We ran DFT (LDA) on GaBAs2 [R3m, #160] (in the unit cell of GaBP2) and found that its min. optical phonon freq. at Γ (imag. as negative) is 63.64 cm⁻¹.
When hcp La (biaxial ε_∥ = -0.8%, (0001) plane) is calculated with DFT-PBEsol, the min. optical phonon freq. at Γ (imag. as negative) is 30.03 cm⁻¹.
When Fe2Co2Pt3 [I4mm] is calculated with PET-OMat-S (machine-learned potential), the min. optical phonon freq. at Γ (imag. as negative) is 57.00 cm⁻¹.
We ran DFT-PBEsol on a sheet of BiSbS3 and found that its min. optical phonon freq. at Γ (imag. as negative) is 49.54 cm⁻¹.